DFT results

[r2SCAN] Tl2Si2O7 (C2/m): ρ = 6.79 g/cm³, decomposition energy ΔEd (compound minus competing phases) = 17 meV atom⁻¹, cohesive energy Ec = 4.99 eV atom⁻¹